Simulation summary

Compound  Symmetry  Method  Result
Fe$_3$NRu  Pm$\bar{3}$m, #221  DFT-r2SCAN  cell volume per atom 11.4 Å^3/atom
CuIP$_4$S$_3$  P$\bar{1}$, #2  r2SCAN+rVV10  enthalpy of formation -0.20 eV atom⁻¹